compound & system & method & remark & result \\
\hline
gas-phase Ir(hfac)(CO)2 + HI ⟶ IrI(CO)2 + Hhfac & Hhfac: hexafluoroacetylacetone (enol), hfac: hexafluoroacetylacetonate & PBE0-D3(BJ)//ωB97X-D3(BJ) & the same calculation in ωB97M-V missed its lab check on activation energies; a far lower saddle may exist & transition-state enthalpy at 298 K (relative to the separated reactants, singlet path, step 1 of 2) 17.3 kJ/mol \\
gas-phase reaction RuCp2 + Si(OH)(OSiH3)3 → RuCp(OH) + Si(OSiH3)3(cyclo[CHCHCHCHCH]) & second reactant: a molecular model of a lone silanol; surface modeled: silica & PBE0-D3(BJ)//ωB97X-D3(BJ) & not checked against measurements; another of the model's groups binds in the highest saddle, which may lie too low & transition-state enthalpy at 298 K (relative to the separated reactants, singlet path, step 1 of 2) 211.8 kJ/mol \\
gas-phase ligand exchange between TaI$_5$ and TiCl$_4$ to form TaClI$_4$ and TiCl$_3$I & - & r2SCAN-D4//ωB97X-D3(BJ) & not checked against measurements & transition-state enthalpy at 298 K (relative to the separated reactants, singlet path, step 1 of 2) -9.7 kJ/mol \\
gas-phase ligand exchange Sc(acac)3 + BH3 → ScH(acac)2 + BH2OC(CH3)(CHC(CH3)(O)) & acac: acetylacetonate & r2SCAN-D4//ωB97X-D3(BJ) & not checked against measurements & transition-state enthalpy at 298 K (relative to the separated reactants, singlet path, step 2 of 2) 93.5 kJ/mol \\
gas-phase insertion pathway from CuI + SiCl$_2$ to Cu(SiCl$_2$I) & - & r2SCAN-D4//ωB97X-D3(BJ) & the same calculation in ωB97M-V missed its lab check on activation energies & transition-state enthalpy at 298 K (relative to the separated reactants, singlet path, step 2 of 2) -128.2 kJ/mol \\
vapor-phase conversion of RhCl3 and GeH4 into RhHCl2 and GeH3Cl by exchange of ligands & - & PBE0-D3(BJ)//ωB97X-D3(BJ) & not checked against measurements; a ground state's spin is unsure; a lower saddle may exist & transition-state enthalpy at 298 K (relative to the separated reactants, singlet path, step 2 of 2) -89.0 kJ/mol \\
reaction Ni(C3H5)(C5H5) + BCl$_3$ → NiCl(C5H5) + BCl$_2$CH$_2$CHCH$_2$ in the gas phase & - & ωB97M-V//ωB97X-D3(BJ) & not checked against measurements; spin-contaminated & transition-state enthalpy at 298 K (relative to the separated reactants, singlet path, step 1 of 2) 30.3 kJ/mol \\
the gas-phase oxidative addition RuCl2(CO)2 + CH4 → RuH(CH3)Cl2(CO)2 & - & CCSD(T)//ωB97X-D3(BJ) & the same calculation in ωB97M-V missed its lab check on activation energies; a lower saddle may exist; its basis overbinds saddles with such heavy atoms, so the barrier is probably too low & transition-state enthalpy at 298 K (relative to the separated reactants, singlet path, step 2 of 2) 107.8 kJ/mol \\